Crystal, Symmetry, System, measured, Method, Remark, Result
C16H8F2N2Se2, "P21/c, monoclinic", -, -, optB88-vdW, -, DOS within ~0.4 eV of EF 0.089 states/eV per atom
Sc6ZnS2, "P-62c, hexagonal", -, -, r2SCAN meta-GGA, -, DOS within ~0.4 eV of EF 0.979 states/eV per atom; total energy with respect to the P-62m configuration with 0% unlike-atom pairs -41.29 meV atom⁻¹
MnPt, Pmma, -, "MnPt (tetragonal, P4/mmm): ordered moment = 4.3 μB (for Mn, 290 K)", r2SCAN meta-GGA, -, DOS within ~0.4 eV of EF 0.369 states/eV per atom; highest spin magnetic moment among all atomic sites 4.074 Bohr magnetons
Mn8Te3Se5, Cm, on the lattice of Zn8Te3Se5, -, DFT-LDA, -, DOS within ~0.4 eV of EF 1.011 states/eV per atom; electron spin polarization in an energy window around EF -10.87 %; highest spin magnetic moment among all atomic sites 4.185 Bohr magnetons
Ba2SrCu3As3, "R32, rhombohedral", -, -, optB88-vdW, -, DOS within ~0.4 eV of EF 0.281 states/eV per atom
Ti8Co3Cu5, "P4mm, tetragonal", -, -, mBEEF, -, DOS within ~0.4 eV of EF 0.732 states/eV per atom; electron spin polarization in an energy window around EF -16.34 %; highest spin magnetic moment among all atomic sites 1.640 Bohr magnetons
Ba2MnPtN, "P4/mmm, tetragonal", at 4 GPa, -, DFT-LDA, "doubtful: the average over energy may be far from the value at the Fermi level itself, and can even change the other way", DOS within ~0.4 eV of EF 0.542 states/eV per atom
Sn3Cu2AgS8, "R-3m, rhombohedral", -, -, MS-B86bl, -, DOS within ~0.4 eV of EF 0.326 states/eV per atom
Nb2MoReSe8, P3m1, -, -, rVV10, -, DOS within ~0.4 eV of EF 0.571 states/eV per atom
MnNi2Mg3, "P4/mmm, tetragonal", -, -, PBEsol+SOC, not the ground state, DOS within ~0.4 eV of EF 0.652 states/eV per atom; highest spin magnetic moment among all atomic sites 3.581 Bohr magnetons; highest atom-resolved orbital moment mL in absolute value 0.018 Bohr magnetons
CuNiAl12, "R-3, rhombohedral", -1.5% uniaxial strain along [11-20], -, r2SCAN meta-GGA, -, DOS within ~0.4 eV of EF 0.376 states/eV per atom
TaW4ZrN6, "P-6m2, hexagonal", -, -, MGGAC, -, DOS within ~0.4 eV of EF 0.399 states/eV per atom